Calculated properties

Q: What does WC give for RhMg2 (space group I4/mcm, tetragonal)?
A: The average DOS within approximately ±0.2 eV of the Fermi level is 0.351 states/eV per atom.

Task: estimate the r²SCAN result for ordered PbSi1.5Ge0.5C2 (space group I-4m2, tetragonal).
Answer: average DOS within approximately ±0.2 eV of the Fermi level 0.075 states/eV per atom

Task: estimate the rSCAN result for Sc2NbB6 (space group P6/mmm).
Answer: average DOS within approximately ±0.2 eV of the Fermi level 0.171 states/eV per atom

Q: What does GGA-PBEsol give for Zr2BaAs2 (space group I4/mmm, tetragonal)?
A: The average DOS within approximately ±0.2 eV of the Fermi level is 0.856 states/eV per atom, the Hill shear modulus is 30.61 GPa, the polycrystalline Young's modulus (Hill) is 76.46 GPa, the elastic constant C11 is 92.18 GPa, the elastic constant C12 is 48.65 GPa and the elastic constant C13 is 26.51 GPa.

Task: estimate the GGA-PBEsol result for AlPt2La2 (space group Immm, orthorhombic).
Answer: average DOS within approximately ±0.2 eV of the Fermi level 0.726 states/eV per atom, Hill shear modulus 31.50 GPa, polycrystalline Young's modulus (Hill) 85.91 GPa, isotropic Poisson ratio (VRH) 0.363, polycrystalline P-wave velocity 3.769 km s⁻¹ and polycrystalline shear wave velocity 1.745 km s⁻¹

Q: What does AM05 give for GaCuZnIr (space group F-43m, cubic)?
A: The average DOS within approximately ±0.2 eV of the Fermi level is 0.392 states/eV per atom and the mean Fermi velocity ⟨v_F⟩ is 8.010 10⁵ m/s.

Q: What does r²SCAN give for FeSi2 (space group Fm-3m) (+2.4% biaxial strain in the (001) plane)?
A: The average DOS within approximately ±0.2 eV of the Fermi level is 0.828 states/eV per atom, the mean Fermi velocity ⟨v_F⟩ is 4.257 10⁵ m/s, the E_strained − E_unstrained is 5.983 meV/atom and the mean in-plane stress σ_∥ (positive = tensile) is 3.784 GPa.

Task: estimate the r²SCAN result for Nb7Pt (space group P4/mmm) (remark: doubtful: the average over energy may be far from the value at the Fermi level itself, and can even change the other way).
Answer: average DOS within approximately ±0.2 eV of the Fermi level 0.707 states/eV per atom

When unstrained RuSrO3 (perovskite, Pnma) is measured, the ordered moment is 1.4 μB (for Ru, neutron diffraction).
Task: estimate the AM05 result for tetragonal RuSrO3 (space group I4/mcm, tetragonal) (+2% uniaxial strain along [001]).
Answer: average DOS within approximately ±0.2 eV of the Fermi level 0.570 states/eV per atom, spin polarisation near the Fermi level -10.98 % and highest spin magnetic moment among all atomic sites 1.103 μ_B

Q: What does LDA+U give for PbAuCs2F6 (space group Fm-3m, cubic)?
A: The average DOS within approximately ±0.2 eV of the Fermi level is 0.177 states/eV per atom.

Q: What does HSE06 give for Cu2Pt3Ba (space group P6/mmm, hexagonal)?
A: The average DOS within approximately ±0.2 eV of the Fermi level is 0.215 states/eV per atom, the Hill shear modulus is 61.57 GPa, the polycrystalline Young's modulus (Hill) is 159.4 GPa, the elastic constant C11 is 216.3 GPa, the elastic constant C12 is 91.14 GPa and the elastic constant C13 is 79.25 GPa.

Q: What does GGA-PBEsol give for Co2CaSi2 (space group I4/mmm, tetragonal) (-1.2% biaxial strain in the (001) plane)?
A: The average DOS within approximately ±0.2 eV of the Fermi level is 0.402 states/eV per atom, the E_strained − E_unstrained is 3.652 meV/atom and the mean in-plane stress σ_∥ (positive = tensile) is -3.343 GPa.

Task: estimate the BEEF-vdW result for PbSn2Fe3 (space group P-6m2, hexagonal).
Answer: average DOS within approximately ±0.2 eV of the Fermi level 0.675 states/eV per atom, spin polarisation near the Fermi level -14.03 % and highest spin magnetic moment among all atomic sites 2.366 μ_B

Task: estimate the HSE06 result for Sn3AgSr2 (space group Cm, monoclinic).
Answer: average DOS within approximately ±0.2 eV of the Fermi level 0.362 states/eV per atom

Q: What does GGA-PBEsol give for PdIrBaO6 (space group P312, trigonal) (-0.8% biaxial strain in the (0001) plane) (remark: doubtful: two programs disagree under PBEsol)?
A: The average DOS within approximately ±0.2 eV of the Fermi level is 0.445 states/eV per atom.

Task: estimate the PBEsol+SOC result for PtLaSi2 (space group R-3m, rhombohedral).
Answer: average DOS within approximately ±0.2 eV of the Fermi level 0.397 states/eV per atom and mean Fermi velocity ⟨v_F⟩ 5.408 10⁵ m/s

Task: estimate the r²SCAN result for PbSc2 (space group P63/mmc, hexagonal).
Answer: average DOS within approximately ±0.2 eV of the Fermi level 1.544 states/eV per atom

Task: estimate the GGA-PBEsol result for CuPt-type GaAs0.5Sb0.5.
Answer: average DOS within approximately ±0.2 eV of the Fermi level 0.029 states/eV per atom, Hill shear modulus 34.73 GPa, polycrystalline Young's modulus (Hill) 86.94 GPa, elastic constant C11 108.8 GPa, elastic constant C12 35.26 GPa and elastic constant C13 29.12 GPa

Q: What does MS-B86bl give for SnPtPd2 (space group P4/mmm, tetragonal)?
A: The average DOS within approximately ±0.2 eV of the Fermi level is 0.264 states/eV per atom and the mean Fermi velocity ⟨v_F⟩ is 3.272 10⁵ m/s.

Task: estimate the HSEsol+SOC result for Zn2Ag3Ca (space group Cmmm, orthorhombic).
Answer: average DOS within approximately ±0.2 eV of the Fermi level 0.400 states/eV per atom

Task: estimate the LDA result for Nb2Ti2CN3 (space group Imm2, orthorhombic).
Answer: average DOS within approximately ±0.2 eV of the Fermi level 0.406 states/eV per atom

Task: estimate the GGA-PBEsol result for Ni2Co2Ru (space group R-3m, rhombohedral) (+1.6% biaxial strain in the (0001) plane).
Answer: average DOS within approximately ±0.2 eV of the Fermi level 1.250 states/eV per atom, spin polarisation near the Fermi level -36.19 %, highest spin magnetic moment among all atomic sites 1.733 μ_B, E_strained − E_unstrained 9.048 meV/atom and mean in-plane stress σ_∥ (positive = tensile) 7.776 GPa

Q: What does BEEF-vdW give for WTaCSe2 (space group P3m1, trigonal)?
A: The average DOS within approximately ±0.2 eV of the Fermi level is 0.386 states/eV per atom.

Q: What does rMS-RPBEl give for ordered Ba0.5Sr0.5Zn2 (space group P6/mmm, hexagonal) (on the lattice of BaSrAu4)?
A: The average DOS within approximately ±0.2 eV of the Fermi level is 0.902 states/eV per atom.

Task: estimate the r²SCAN result for BeHg3Se2Te2 (space group R3m, rhombohedral).
Answer: average DOS within approximately ±0.2 eV of the Fermi level 0.036 states/eV per atom

Task: estimate the r2SCAN+SOC result for Cu2ZnPbS2Se2 (space group Fmm2).
Answer: average DOS within approximately ±0.2 eV of the Fermi level 0.261 states/eV per atom

Task: estimate the vdW-DF2 result for CuMoTi (space group P4/nmm, tetragonal).
Answer: average DOS within approximately ±0.2 eV of the Fermi level 0.592 states/eV per atom

Task: estimate the LDA result for SrAu2MgGe (space group Imm2).
Answer: average DOS within approximately ±0.2 eV of the Fermi level 0.469 states/eV per atom

Q: What does LDA give for Pb5Si2C (space group Cmm2, orthorhombic)?
A: The average DOS within approximately ±0.2 eV of the Fermi level is 0.476 states/eV per atom.

Task: estimate the rev-vdW-DF2 result for Ni4Ta (space group I4/m, tetragonal).
Answer: average DOS within approximately ±0.2 eV of the Fermi level 1.186 states/eV per atom

Task: estimate the r²SCAN result for Co2TaB4 (space group Immm, orthorhombic).
Answer: average DOS within approximately ±0.2 eV of the Fermi level 0.246 states/eV per atom

Q: What does rVV10 give for Zr2Hf2CN3 (space group Pmm2, orthorhombic)?
A: The average DOS within approximately ±0.2 eV of the Fermi level is 0.308 states/eV per atom.